DFT (r2SCAN) predicts that monoclinic Cu2TcBr6 [No. 14] has a density of 5.07 g/cm³, an energy above competing phases of 6 meV/atom and a cohesive energy of 2.94 eV/atom. DFT (r2SCAN) gives the (11-20) surface of Ca2GeO4 [P-3m1] (remark: may be polar) a surface energy of 1.58 J/m2.